{"compound": "Pt₂Pd₃", "space_group": "Immm", "system": "(010) surface plane, 7.9 Å thick film", "method": "GGA-PBE", "surface energy [J/m2]": 1.65}
{"compound": "cubic barium dichloride", "space_group": "Fm3̄m", "system": "(111) surface plane, 12.8 Å thick film", "method": "PET-MAD-S 1.6 (machine-learned potential)", "surface energy [J/m2]": 0.23}
{"compound": "CsCl-type cobalt monoaluminide", "system": "(110) surface plane, 12.0 Å thick film", "method": "SevenNet-0 (machine-learned potential)", "surface energy [J/m2]": 1.99}
{"compound": "ScAg₂Al", "space_group": "Fm3̄m", "system": "(110) surface plane, 4.6 Å thick film", "method": "PET-OMat-S (machine-learned potential)", "surface energy [J/m2]": 1.06}
{"compound": "lithium nitride hydride", "space_group": "I4₁/a", "system": "(001) surface plane, 9.8 Å thick film", "method": "GGA-PBEsol", "surface energy [J/m2]": 0.88}
{"compound": "lautite (CuAsS)", "system": "(010) surface plane, 3.8 Å thick film", "method": "GGA-PBE", "remark": "doubtful: it includes the strain energy of another functional's geometry", "surface energy [J/m2]": 0.37}
{"compound": "ordered CdS₀.₅Se₀.₅", "space_group": "R3̄m", "system": "(112̄0) surface plane, 5.9 Å thick film", "method": "PET-OMat-S (machine-learned potential)", "surface energy [J/m2]": 0.58}
{"compound": "Hg2ZnTe3", "space_group": "Imm2", "system": "(010) surface, 6.9 Å film", "method": "PBEsol+D3", "surface energy [J/m2]": 0.39}
{"compound": "alpha-gallium mononitride", "system": "(101̄0) surface plane, 11.2 Å thick film", "method": "SevenNet-0 (machine-learned potential)", "surface energy [J/m2]": 1.49}
{"compound": "FeB-type hafnium monosilicide", "space_group": "Pnma", "system": "(001) surface plane, 13.0 Å thick film", "method": "PET-MAD-S 1.6 (machine-learned potential)", "surface energy [J/m2]": 2.40}
{"compound": "Li₄RhH₄", "space_group": "I4/m", "system": "(001) surface plane, 4.0 Å thick film", "method": "r²SCAN", "remark": "doubtful: it includes the strain energy of another functional's geometry", "surface energy [J/m2]": 0.67}
{"compound": "HfZr₂N₃", "space_group": "Immm", "system": "(001) surface plane, 9.7 Å thick film", "method": "GGA-PBE", "surface energy [J/m2]": 2.44}